When calcium incorporated on the gallium sublattice in zinc-blende GaAs (space group F-43m) (charge -1, atom: As with 3 Ga at 2.40 Å and 1 Ca at 2.73 Å, 2.7 Å from the defect) is calculated with HSE06 ΔSCF on r²SCAN geometries (remark: such values missed their lab check; one k-point can split like atoms by about 0.3 eV), the binding-energy shift of the As 3d photoemission peak from its position in the defect-free material is -0.88 eV.
We ran r²SCAN ΔSCF on HSE06 geometries on an As atom (bonded to 1 H at 1.53 Å, 2 Ga at 2.49 to 2.50 Å and 1 In at 2.66 Å; bonded to the added H; 9.7 Å into the In0.5Ga0.5As from the other interface) at interstitial H (charge +1; 9.0 Å into the In0.5Ga0.5As from the interface) in a stack of Al2O3 on In0.5Ga0.5As(001) with As termination (remark: atoms' shifts narrowly missed their lab check; one small model of the interface; the alloy is an ordered stand-in) and found that its As 3d core-level shift (CLS) from the mean binding energy inside the In0.5Ga0.5As in the absence of the defect is 0.88 eV.
We ran r²SCAN ΔSCF on Sn on In's site next to a vacancy of In in CuAu-I ordered InGaAs2 (space group P-4m2) (In and Ga in alternate (001) planes (the real alloy is mostly random), charge -2, atom: As with 2 Ga at 2.49 to 2.50 Å and 1 Sn at 2.61 Å, 2.2 Å from the defect) (remark: such values missed their lab check; one k-point can split like atoms by about 0.3 eV) and found that its binding-energy shift of the As 3d photoemission peak from its position in the defect-free material is -0.52 eV, its As 3d initial-state CLS vs. defect-free bulk is -0.48 eV and its final-state contribution to the As 3d core-level shift relative to the perfect crystal is -0.04 eV.
We ran HSE06 ΔSCF on r²SCAN geometries on As on C's site next to Mg on C's site in C (space group Fd-3m) (charge +1, atom: As with 6 C at 1.86 to 2.32 Å and 1 Mg at 2.21 Å, part of the defect) (remark: such values missed their lab check; one k-point can split like atoms by about 0.3 eV) and found that its As 3d core-level binding energy shift relative to substitutional As on the C site in charge state +1 is -0.74 eV.